Calculated properties

1. tetragonal BaCaGe2O6 (P4/mmm, no. 123), in the BaCaSn2O6 lattice: PBEsol mean nearest-neighbour distance 2.174 Å, Ge-site bond length averaged over the 6 nearest neighbours 2.040 Å
2. tetragonal perovskite BaTiO3: PBEsol mass per unit volume 6.118 g cm⁻³, mean nearest-neighbour distance 2.088 Å, lattice parameter along the a axis 3.959 Å, c 4.038 Å, smallest separation between any titanium atom and another atom 1.849 Å [experiment: density 6 g/cm³ (300 K), a = 3.98, c = 4.01 Å (tetragonal perovskite, 298 K)]